Calculated properties

Task: estimate the HSE result for the (11-20) surface of Ge5S2Se2Te (R3m) (5.9 Å thick).
Answer: specific surface energy 0.3 J m-2

Task: estimate the SCAN+rVV10 result for the (10-10) surface of PrBa2SbO6 (R-3) (3.5 Å thick) (remark: doubtful: it includes the strain energy of another functional's geometry).
Answer: specific surface energy 1.2 J m-2

Q: What does HSE give for the (010) surface of IrPtGe2 (iridium platinum germanide) (P21/m) (3.7 Å thick) (remark: doubtful: it includes the strain energy of another functional's geometry)?
A: The specific surface energy is 1.2 J m-2.

Task: estimate the PET-MAD-S 1.6 (machine-learned potential) result for the (100) surface of MgRuGa intermetallic (Amm2) (6.3 Å thick).
Answer: specific surface energy 1.5 J m-2

Task: estimate the PET-OMAD-S (machine-learned potential) result for the (110) surface of GeTe2 (I-42d) (12.4 Å film).
Answer: specific surface energy 0.3 J m-2

Q: What does HSE give for the (111) surface of Y6In2N (Fm-3m) (11.1 Å film) (remark: doubtful: it includes the strain energy of another functional's geometry)?
A: The specific surface energy is 1.0 J m-2.

Q: What does HISS give for the (101) surface of BaSr4Zn (P4/mmm) (11.6 Å film) (remark: doubtful: it includes the strain energy of another functional's geometry)?
A: The specific surface energy is 0.4 J m-2.

Task: estimate the HSE result for the (11-20) surface of InSnSb (indium tin antimonide) (P3m1) (4.3 Å thick) (remark: doubtful: it includes the strain energy of another functional's geometry).
Answer: specific surface energy 0.3 J m-2

Q: What does HISS give for the (100) surface of ZrIn2Al intermetallic (I4/mmm) (6.2 Å thick) (remark: doubtful: it includes the strain energy of another functional's geometry)?
A: The specific surface energy is 1.5 J m-2.

Task: estimate the EAM (force field) result for the (010) surface of Ag2Al intermetallic (Cm) (8.7 Å thick).
Answer: specific surface energy 1.1 J m-2

Q: What does PET-MAD-S 1.6 (machine-learned potential) give for the (110) surface of NaPoSe2 (I41/amd) (8.4 Å thick)?
A: The specific surface energy is 0.5 J m-2.

Task: estimate the LDA result for the (100) surface of tetragonal silver tantalate (5.5 Å thick) (remark: doubtful: it includes the strain energy of another functional's geometry).
Answer: specific surface energy 1.2 J m-2

Task: estimate the vdW-DF result for the (010) surface of Ca2Pd2Bi (C2/c) (5.6 Å film) (remark: doubtful: it includes the strain energy of another functional's geometry).
Answer: specific surface energy 0.8 J m-2

Task: estimate the LDA result for the (11-20) surface of MoCo3Si5 (molybdenum cobalt silicide) (P3m1) (7.5 Å thick) (remark: doubtful: it includes the strain energy of another functional's geometry).
Answer: specific surface energy 2.3 J m-2

Task: estimate the r²SCAN result for the (11-20) surface of calcium hafnate (CaHfO3) (R-3) (8.3 Å thick).
Answer: specific surface energy 1.4 J m-2

Task: estimate the PET-OMAD-S (machine-learned potential) result for the (10-10) surface of Y3Se2 (yttrium selenide) (R-3c) (7.9 Å thick).
Answer: specific surface energy 0.9 J m-2

Q: What does HSE give for the (101) surface of ordered Ta0.5Nb0.5C (I41/amd) (4.0 Å thick) (remark: doubtful: it includes the strain energy of another functional's geometry)?
A: The specific surface energy is 2.5 J m-2.

Task: estimate the GGA-PBEsol result for the (010) surface of HgCd4S3Te2 (Cm) (4.3 Å thick).
Answer: specific surface energy 0.3 J m-2

Task: estimate the GGA-PBEsol result for the (110) surface of Mn3Fe4 intermetallic (C2/m) (11.4 Å thick) (remark: doubtful).
Answer: specific surface energy 3.2 J m-2

Task: estimate the WC result for the (110) surface of Hf3Zn2 intermetallic (P4/mmm) (4.6 Å thick) (remark: doubtful: it includes the strain energy of another functional's geometry).
Answer: specific surface energy 2.2 J m-2

Task: estimate the MACE-MPA-0 (machine-learned potential) result for the (110) surface of disilicon carbide (Si2C) (P2/m) (7.7 Å thick).
Answer: specific surface energy 1.2 J m-2

Q: What does MACE-MPA-0 (machine-learned potential) give for the (010) surface of TaNbMnB4 (tantalum niobium manganese boride) (Imm2) (8.0 Å thick)?
A: The specific surface energy is 2.8 J m-2.

Task: estimate the r²SCAN result for the (10-10) surface of Sc2Fe3Cu intermetallic (P63/mmc) (12.5 Å thick).
Answer: specific surface energy 1.8 J m-2

Task: estimate the SevenNet-0 (machine-learned potential) result for the (010) surface of Hf2CuGe2 (hafnium copper germanide) (C2/m) (7.6 Å thick).
Answer: specific surface energy 1.6 J m-2

Q: What does GGA-PBEsol give for the (100) surface of ZrV2B2 (zirconium vanadium boride) (I4/mmm) (6.8 Å thick)?
A: The specific surface energy is 3.3 J m-2.

Task: estimate the HSE result for the (001) surface of Mg2Sc2Co intermetallic (I4/mmm) (10.0 Å thick) (remark: doubtful: it includes the strain energy of another functional's geometry).
Answer: specific surface energy 0.8 J m-2

Q: What does optB88-vdW give for the (110) surface of Sr2In3Bi2 intermetallic (C2/m) (14.2 Å thick) (remark: doubtful: it includes the strain energy of another functional's geometry)?
A: The specific surface energy is 0.5 J m-2.

Q: What does r²SCAN give for the (10-10) surface of CoV intermetallic (P63/mmc) (12.2 Å thick) (remark: doubtful)?
A: The specific surface energy is 2.8 J m-2.

Q: What does r2SCAN+D3(BJ) give for the (010) surface of TiPdSi (titanium palladium silicide) (Pnma) (7.5 Å thick)?
A: The specific surface energy is 2.8 J m-2.

Task: estimate the PET-OMAD-S (machine-learned potential) result for the (010) surface of La3Al2Sn2 intermetallic (Immm) (4.6 Å thick).
Answer: specific surface energy 0.8 J m-2

Q: What does HSE give for the (001) surface of MgRh4Se8 (F-43m) (15.6 Å film) (remark: doubtful: it includes the strain energy of another functional's geometry)?
A: The specific surface energy is 0.4 J m-2.

Task: estimate the HSEsol result for the (110) surface of Nb5Mo4 intermetallic (I4/mmm) (20.4 Å thick) (remark: doubtful: it includes the strain energy of another functional's geometry).
Answer: specific surface energy 2.9 J m-2